Calculated properties

* CeCo2Ni in R-3m: r2SCAN net spin moment 0.00 Bohr magnetons per atom
* CsCuNi2S4 in Cmmm: r2SCAN net spin moment 0.00 Bohr magnetons per atom
* TcMnSi2 in P21: PBEsol (remark: the magnetic order is undecided) net spin moment 0.34 Bohr magnetons per atom
* F4MnV in P21/c: r²SCAN+U net spin moment 0.00 Bohr magnetons per atom
* BBe4Co in F-43m: r2SCAN net spin moment 0.00 Bohr magnetons per atom
* CrGeMnO6 in P42nm: r²SCAN+U net spin moment 0.00 Bohr magnetons per atom
* BiBr3Xe in Cmc21: r2SCAN net spin moment 0.00 Bohr magnetons per atom
* Co3Fe8Pd5 in Pm-3m: r2SCAN net spin moment 2.06 Bohr magnetons per atom
* InSmSn2 in P4/mmm: PBEsol (remark: 4f moments left out) net spin moment 0.00 Bohr magnetons per atom
* TlRh2SbO6 in C2/m: r²SCAN+rVV10 net spin moment 0.00 Bohr magnetons per atom
* NiPTh in P63/mmc: r2SCAN net spin moment 0.00 Bohr magnetons per atom
* CrN4NbSc2 in P63/mmc: r2SCAN net spin moment 0.00 Bohr magnetons per atom
* CsF2Mn in Cmcm: r²SCAN+U (remark: the magnetic order is undecided) net spin moment 1.11 Bohr magnetons per atom
* Au5KRb in R-3m: r2SCAN net spin moment 0.00 Bohr magnetons per atom
* AgInK4Te4 in I222: r²SCAN+rVV10 net spin moment 0.00 Bohr magnetons per atom
* Nowotny–Juza lithium zinc phosphide: PBE net spin moment 0.00 Bohr magnetons per atom
* Cs2F12K2Ti3 in C2/m: r²SCAN+U (remark: the magnetic order is undecided) net spin moment 0.21 Bohr magnetons per atom
* zinc aluminum selenide (ZnAl2Se4) in Amm2: HSEsol net spin moment 0.00 Bohr magnetons per atom
* CuSeTaTe2 in Pnma: r²SCAN+D4 net spin moment 0.00 Bohr magnetons per atom
* LiTiOF3 in P21: r2SCAN net spin moment 0.00 Bohr magnetons per atom
* LaNa3S3 in Pm-3m: r²SCAN+rVV10 net spin moment 0.00 Bohr magnetons per atom
* KMnO8Se2 in P-1: r2SCAN net spin moment 0.00 Bohr magnetons per atom
* LiMnF3 in R3c: r2SCAN net spin moment 0.00 Bohr magnetons per atom
* sodium calcium sulfate (Na2Ca(SO4)2) in C2/c: r²SCAN0 net spin moment 0.00 Bohr magnetons per atom
* LiCuAl2Se4 in Pc: r²SCAN+rVV10 net spin moment 0.00 Bohr magnetons per atom
* AsCsMn4Te3 in C2/m: r²SCAN+rVV10 net spin moment 0.00 Bohr magnetons per atom
* GaMnNi4 in Cmcm: r2SCAN net spin moment 0.86 Bohr magnetons per atom
* CoI4Tl2 in P21: r2SCAN net spin moment 0.00 Bohr magnetons per atom
* Gd5P3Se3 in Pmmm: PBE net spin moment 0.00 Bohr magnetons per atom
* MgNZr2 in Cmcm: r²SCAN+rVV10 net spin moment 0.00 Bohr magnetons per atom
* Cs2F6Te in P3m1: r2SCAN net spin moment 0.00 Bohr magnetons per atom
* I6LiV2 in Fdd2: r²SCAN+rVV10 net spin moment 0.56 Bohr magnetons per atom